First-principles data

[DFT-HSE06] In5Sn [R32], neutral Sn vacancy, 24-atom cell (remark: doubtful): electronic density of states near the Fermi level (within about 0.4 eV) = 0.483 states/eV per atom
[SCAN] InTe, sheet: ionization energy = 5.6 eV
[WC] Pd2Au3Sn2 [C2/m], (001) surface, 7.7 Å film: E_surf = 1.2 J m-2
[DFT (LDA)] cubic Sc3TiN4 [Pm-3m, no. 221]: electronic density of states near the Fermi level (within about 0.4 eV) = 0.175 states/eV per atom
[DFT-r2SCAN] tetragonal MnPd3Al4 [P4/mmm, no. 123]: electronic density of states near the Fermi level (within about 0.4 eV) = 0.348 states/eV per atom, spin polarization near the Fermi level = -6.57 %, maximum spin magnetic moment on a single atom = 3.325 μB
[DFT-r2SCAN] trigonal CsCu3O2 [P-3m1, no. 164], Zn on the Cu site, 1 in 18: ΔE_sub = 0.9 eV
[r2SCAN+D3(BJ)-ATM] tetragonal CaLaYAg [P4mm, no. 99], (110)-oriented surface, 7.7 Å film: electronic density of states near the Fermi level (within about 0.2 eV) = 1.121 states/eV per atom
[DFT-r2SCAN] Zr3WN6 [Cmc21], neutral Zr vacancy (site 2 of 2), 40-atom cell, from the pure elements: defect formation energy = 8.3 eV
[DFT-r2SCAN] Rb2NaMnO4 [P21/m], N substituting for O (site 1 of 3), 1 in 16: net spin magnetization integrated over the cell = 7 μB, maximum spin magnetic moment on a single atom = 1.547 μB
[BEEF-vdW] YPo [Fm-3m], Bi substituting for Po, 25% Bi: electronic density of states near the Fermi level (within about 0.4 eV) = 0.602 states/eV per atom
[r2SCAN+SOC] tetragonal TiRh2Sn [I4/mmm, no. 139], (100)-oriented surface, 8.2 Å film: work function φ = 4.3 eV
[HSE06+D3] orthorhombic Ba3PbO4 [Amm2, no. 38]: mass per unit volume = 7.004 g cm⁻³, mean NN distance = 2.499 Å, unit-cell parameter a = 5.338 Å, b-axis lattice constant = 7.857 Å, lattice parameter c = 7.723 Å, average distance between Pb and its 4 nearest neighbours = 2.433 Å